bare Si0.5Ge0.5(100), with buckled dimers (p(2×2)), one impact of a neutral 25 eV Ar atom, incident along the normal, on a line that passes 0.80 Å from Ge at the top and 1.81 Å from Ge 1.5 Å below the top, slab at 0 K | r²SCAN molecular dynamics (remark: one trajectory, not a mean) | final kinetic energy of the remaining atoms after 247 fs: 7.24 eV | final potential energy gain after 247 fs: 11.36 eV | heat carried away to the surrounding material via damping during the entire 247 fs simulation: 1.77 eV
monoclinic HfO2 (P2_1/c), oxygen vacancy, O site with Hf coordination number 4 and average bond distance 2.20 Å, supercell moment 1 μB for charge +1, 0 μB for charge 0, metastable atomic arrangement for charge +1 | HISS | mass-weighted displacement ΔQ between charge states +1 and 0: 2.93 amu^½ Å | largest single-atom relaxation between charge states +1 and 0: 0.10 Å